DFT results

## Heusler-type Mn3Si, Sb atom occupying a Mn lattice site (Sb_Mn) (next to 8 Mn), 1-in-24 replacement
LDA results
density of states within about 0.4 eV of the Fermi level: 1.048 states/eV per atom
spin polarisation near the Fermi level: 42.87 %
net spin moment of the cell: 9.222 μB
largest spin moment on one atom: 1.925 μB

## SrNiSO2 (space group Cmcm)
GGA-PBEsol results
volume: 15 Å³/atom

## ordered Zr0.75Ti0.25S2, neutral vacancy on the Zr sublattice (V_Zr) in a sheet, simulation box of 36 atoms
HISS results
electron affinity: 5.2 eV

## NbRh, (001)-oriented slab, t ≈ 11 Å, outermost Nb atoms replaced with V
HSE results
theoretical band gap: 0.0 eV

## V7Co6 (space group R-3m), (10-11) surface, 4.0 Å thick
MEAM (force field) results
surface energy: 2.4 J/m2

## Zr3CoNi2Al3 (space group P-62m), (10-10) surface, 11.7 Å thick
GGA-PBEsol results
work function: 3.8 eV

## Rh5AgIn4 (space group P4/mmm), (1 0 1) surface, 12.5 Å thick
r²SCAN results
density of states within about 0.2 eV of the Fermi level: 0.494 states/eV per atom

## MgTe2 (space group Pnnm)
HSE results
formation energy: -0.7 eV/atom

## Nb4WSi3 (space group I4/mcm), (1 0 1) surface, 11.2 Å thick
HSE results
work function: 4.0 eV

## Co3PtAl4 (space group Im-3m)
GGA-PBEsol results
energy of mixing from CoAl and PtAl in the Pm-3m structure: 35.28 meV/atom
Poisson's ratio (Hill average): 0.315
longitudinal speed of sound in a polycrystal: 6.031 km/s
transverse speed of sound in a polycrystal: 3.136 km/s
elastic Debye temperature: 454.5 K

## Ti2GaN (space group R3m)
LDA results
remark: doubtful: it includes the strain energy of another functional's geometry
formation energy: -1.5 eV/atom

## Nb4TaIr11 (space group Amm2), dopants on nearby sites
r2SCAN+SOC results
remark: doubtful: it includes the strain energy of another functional's geometry
interaction energy of the pair (negative for attraction): 0.331 eV